Computed values

With r2SCAN, we obtain for Zr5SnSb3 [P6_3/mcm, No. 193] a tin electric field gradient (V_zz) of 17.6 ×10²¹ V/m², a Sn-site field-gradient asymmetry parameter of 0.00, an antimony electric field gradient (V_zz) of 2.04 ×10²¹ V/m², a Sb-site field-gradient asymmetry parameter of 0.12, an unsigned quadrupole coupling constant (QCC) of Sb of 26.8 MHz and a highest zero-field quadrupole resonance frequency of the Sb nuclei of 8.00 MHz.
With r2SCAN, we obtain for ScFe2NiC [P4/mmm, No. 123] a scandium electric field gradient (V_zz) of -1.77 ×10²¹ V/m², a Sc-site field-gradient asymmetry parameter of 0.00, an unsigned quadrupole coupling constant (QCC) of Sc of 9.40 MHz, a highest zero-field quadrupole resonance frequency of the Sc nuclei of 2.01 MHz, an iron electric field gradient (V_zz) of -4.79 ×10²¹ V/m² and a Fe-site field-gradient asymmetry parameter of 0.34.
With r2SCAN, we obtain for La2Mg4RuAg [Amm2, No. 38] a ruthenium electric field gradient (V_zz) of 13.3 ×10²¹ V/m², a Ru-site field-gradient asymmetry parameter of 0.55, an unsigned quadrupole coupling constant (QCC) of Ru of 148 MHz, a highest zero-field quadrupole resonance frequency of the Ru nuclei of 42.2 MHz, a silver electric field gradient (V_zz) of 10.6 ×10²¹ V/m² and an Ag-site field-gradient asymmetry parameter of 0.02.
With r2SCAN, we obtain for BaAu2In2 [I4/mmm, No. 139] a barium electric field gradient (V_zz) of 7.29 ×10²¹ V/m², a Ba-site field-gradient asymmetry parameter of 0.00, an unsigned quadrupole coupling constant (QCC) of Ba of 41.6 MHz, a highest zero-field quadrupole resonance frequency of the Ba nuclei of 20.8 MHz, an indium electric field gradient (V_zz) of -4.21 ×10²¹ V/m² and an In-site field-gradient asymmetry parameter of 0.00.
Calculations on Mg2NbN3 [Cmc21] with r2SCAN yield a magnesium electric field gradient (V_zz) of -0.85 ×10²¹ V/m², a Mg-site field-gradient asymmetry parameter of 0.80, an unsigned quadrupole coupling constant (QCC) of Mg of 4.07 MHz, a highest zero-field quadrupole resonance frequency of the Mg nuclei of 1.11 MHz, a niobium electric field gradient (V_zz) of 6.06 ×10²¹ V/m² and a Nb-site field-gradient asymmetry parameter of 0.71.
With r2SCAN, we obtain for NiMnTe3 [R-3] a nickel electric field gradient (V_zz) of -0.36 ×10²¹ V/m², a Ni-site field-gradient asymmetry parameter of 0.00, an unsigned quadrupole coupling constant (QCC) of Ni of 1.42 MHz, a highest zero-field quadrupole resonance frequency of the Ni nuclei of 0.708 MHz, a manganese electric field gradient (V_zz) of 0.76 ×10²¹ V/m² and a Mn-site field-gradient asymmetry parameter of 0.00.
Calculations on Pr5Ru3Al2 [I2_13, No. 199] with r2SCAN yield a ruthenium electric field gradient (V_zz) of -14.4 ×10²¹ V/m², a Ru-site field-gradient asymmetry parameter of 0.90, an unsigned quadrupole coupling constant (QCC) of Ru of 160 MHz, a highest zero-field quadrupole resonance frequency of the Ru nuclei of 42.9 MHz, an aluminum electric field gradient (V_zz) of 2.93 ×10²¹ V/m² and an Al-site field-gradient asymmetry parameter of 0.00.
Calculations on CoMn2Te4 [C2/m, No. 12] with r2SCAN yield a cobalt electric field gradient (V_zz) of 0.80 ×10²¹ V/m², a Co-site field-gradient asymmetry parameter of 0.27, an unsigned quadrupole coupling constant (QCC) of Co of 8.15 MHz, a highest zero-field quadrupole resonance frequency of the Co nuclei of 1.73 MHz, a manganese electric field gradient (V_zz) of -0.54 ×10²¹ V/m² and a Mn-site field-gradient asymmetry parameter of 0.36.
Calculations on La3In2Sn [P-3m1] with r2SCAN yield an indium electric field gradient (V_zz) of -3.52 ×10²¹ V/m², an In-site field-gradient asymmetry parameter of 0.00, an unsigned quadrupole coupling constant (QCC) of In of 65.7 MHz, a highest zero-field quadrupole resonance frequency of the In nuclei of 10.9 MHz, a tin electric field gradient (V_zz) of 8.77 ×10²¹ V/m² and a Sn-site field-gradient asymmetry parameter of 0.00.
With r2SCAN, we obtain for CaLaMg2Ni [P4/mmm, No. 123] a calcium electric field gradient (V_zz) of 0.88 ×10²¹ V/m², a Ca-site field-gradient asymmetry parameter of 0.00, an unsigned quadrupole coupling constant (QCC) of Ca of 0.872 MHz, a highest zero-field quadrupole resonance frequency of the Ca nuclei of 0.187 MHz, a lanthanum electric field gradient (V_zz) of 6.10 ×10²¹ V/m² and a La-site field-gradient asymmetry parameter of 0.00.
With r2SCAN, we obtain for Sr2BiMnS5 [Cmc2_1, No. 36] a bismuth electric field gradient (V_zz) of -28.9 ×10²¹ V/m², a Bi-site field-gradient asymmetry parameter of 0.07, an unsigned quadrupole coupling constant (QCC) of Bi of 295 MHz, a highest zero-field quadrupole resonance frequency of the Bi nuclei of 49.2 MHz, a manganese electric field gradient (V_zz) of 8.74 ×10²¹ V/m² and a Mn-site field-gradient asymmetry parameter of 0.56.
With r2SCAN, we obtain for Na2HgGaF8 [Cmmm] a sodium electric field gradient (V_zz) of -0.22 ×10²¹ V/m², a Na-site field-gradient asymmetry parameter of 0.26, an unsigned quadrupole coupling constant (QCC) of Na of 0.556 MHz, a highest zero-field quadrupole resonance frequency of the Na nuclei of 0.281 MHz, a gallium electric field gradient (V_zz) of -8.16 ×10²¹ V/m² and a Ga-site field-gradient asymmetry parameter of 0.49.
With r²SCAN+rVV10, we obtain for rubidium tetrabromozincate (Rb2ZnBr4) [P2_1/c, No. 14] a zinc electric field gradient (V_zz) of -0.92 ×10²¹ V/m², a Zn-site field-gradient asymmetry parameter of 0.18, an unsigned quadrupole coupling constant (QCC) of Zn of 2.70 MHz and a highest zero-field quadrupole resonance frequency of the Zn nuclei of 0.805 MHz.
Calculations on tin tetrachloride (SnCl4) [P2_1/c, No. 14] with r²SCAN+rVV10 yield a tin electric field gradient (V_zz) of 0.84 ×10²¹ V/m² and a Sn-site field-gradient asymmetry parameter of 0.85.
With r²SCAN+rVV10, we obtain for Na3La2NpS6 [C2/m, No. 12] a lanthanum electric field gradient (V_zz) of 5.15 ×10²¹ V/m², a La-site field-gradient asymmetry parameter of 0.04, an unsigned quadrupole coupling constant (QCC) of La of 25.7 MHz and a highest zero-field quadrupole resonance frequency of the La nuclei of 5.50 MHz.
With r2SCAN, we obtain for CsK2BO3 [Pmmn] a cesium electric field gradient (V_zz) of -14.8 ×10²¹ V/m², a Cs-site field-gradient asymmetry parameter of 0.33, an unsigned quadrupole coupling constant (QCC) of Cs of 1.23 MHz, a highest zero-field quadrupole resonance frequency of the Cs nuclei of 0.261 MHz, a potassium electric field gradient (V_zz) of -2.06 ×10²¹ V/m² and a K-site field-gradient asymmetry parameter of 0.66.
With r2SCAN, we obtain for YSc4Al5 [P4/mmm, No. 123] an yttrium electric field gradient (V_zz) of -1.56 ×10²¹ V/m² and an Y-site field-gradient asymmetry parameter of 0.00.
Calculations on La8As3Se4S [R-3m, No. 166] with r²SCAN+rVV10 yield an arsenic electric field gradient (V_zz) of -0.89 ×10²¹ V/m², an As-site field-gradient asymmetry parameter of 0.83, an unsigned quadrupole coupling constant (QCC) of As of 6.68 MHz, a highest zero-field quadrupole resonance frequency of the As nuclei of 3.70 MHz, a sulfur electric field gradient (V_zz) of 0.53 ×10²¹ V/m² and a S-site field-gradient asymmetry parameter of 0.00.
Calculations on Sc6CS3 [P2_1/c, No. 14] with r2SCAN yield a carbon electric field gradient (V_zz) of 0.81 ×10²¹ V/m² and a C-site field-gradient asymmetry parameter of 0.37.
Calculations on La4AgCu6S10 [P-1] with r2SCAN yield a silver electric field gradient (V_zz) of 3.70 ×10²¹ V/m² and an Ag-site field-gradient asymmetry parameter of 0.98.
Calculations on Sc5MgGa3 [P63/mcm] with r2SCAN yield a magnesium electric field gradient (V_zz) of -0.66 ×10²¹ V/m², a Mg-site field-gradient asymmetry parameter of 0.14, an unsigned quadrupole coupling constant (QCC) of Mg of 3.20 MHz, a highest zero-field quadrupole resonance frequency of the Mg nuclei of 0.956 MHz, a gallium electric field gradient (V_zz) of -3.76 ×10²¹ V/m² and a Ga-site field-gradient asymmetry parameter of 0.29.
Calculations on Ca2ZnGe2O7 [P-421m] with r2SCAN yield a calcium electric field gradient (V_zz) of -3.23 ×10²¹ V/m², a Ca-site field-gradient asymmetry parameter of 0.42, an unsigned quadrupole coupling constant (QCC) of Ca of 3.19 MHz, a highest zero-field quadrupole resonance frequency of the Ca nuclei of 0.671 MHz, a zinc electric field gradient (V_zz) of -0.199 ×10²¹ V/m² and a Zn-site field-gradient asymmetry parameter of 0.00.
Calculations on MgCuAg [P4/nmm, No. 129] with r2SCAN yield a magnesium electric field gradient (V_zz) of -0.07 ×10²¹ V/m², a Mg-site field-gradient asymmetry parameter of 0.00, an unsigned quadrupole coupling constant (QCC) of Mg of 0.317 MHz, a highest zero-field quadrupole resonance frequency of the Mg nuclei of 0.095 MHz, a copper electric field gradient (V_zz) of 1.84 ×10²¹ V/m² and a Cu-site field-gradient asymmetry parameter of 0.00.
Calculations on NiMoO4·H2O [C2/c, No. 15] with r²SCAN+U yield a nickel electric field gradient (V_zz) of 6.38 ×10²¹ V/m², a Ni-site field-gradient asymmetry parameter of 0.30, an unsigned quadrupole coupling constant (QCC) of Ni of 25.0 MHz, a highest zero-field quadrupole resonance frequency of the Ni nuclei of 12.7 MHz, a molybdenum electric field gradient (V_zz) of -3.12 ×10²¹ V/m² and a Mo-site field-gradient asymmetry parameter of 0.98.